Simulation summary

With LAK with a full core hole on r2SCAN geometries, we obtain for an O atom (neighbours Zn at 2.00 Å (which has 4 O), Zn at 2.01 Å (4 O), Zn at 2.06 Å (4 O), In at 2.06 Å (4 O); 2.26 Å from the defect) at an O vacancy (charge +2; the missing O was bonded to 2 In and 2 Zn; nearest metals Zn at 2.2 Å, In at 2.5 Å, In at 2.6 Å, Zn at 2.7 Å and Zn at 3.1 Å) in amorphous InZnO_x (In/Zn = 1/2) (broadening of 1 eV, energy axis shifted so the ZnO peak matches experiment) (remark: such values missed their lab check; a learned potential made the glass) an O K-edge absorption onset at a cross section of 0.25 Mb of 531.56 eV, an O K-edge XAS centroid (528–548 eV) of 538.38 eV, an energy of the 1st of 2 peaks in the oxygen K-edge X-ray absorption spectrum of 534.8 eV and a position of the 2nd of 2 oxygen K-edge absorption peaks of 542.6 eV. Calculations on an O atom (neighbours Ga at 1.88 Å (which has 4 O), Ga at 1.92 Å (4 O), Zn at 2.05 Å (4 O), Zn at 2.11 Å (4 O)) in amorphous Ga-Zn oxide (Ga:Zn = 2:1) (defect-free, quenched sample 6, 1 eV broadening, energy scale calibrated to ZnO's measured peak) with r2SCAN with a full core hole (remark: such values missed their lab check; a learned potential made the glass) yield an O K-edge absorption onset at a cross section of 0.25 Mb of 533.03 eV, an O K-edge XAS centroid (528–548 eV) of 538.75 eV, an energy of the 1st of 2 peaks in the oxygen K-edge X-ray absorption spectrum of 534.7 eV and a position of the 2nd of 2 oxygen K-edge absorption peaks of 538.8 eV.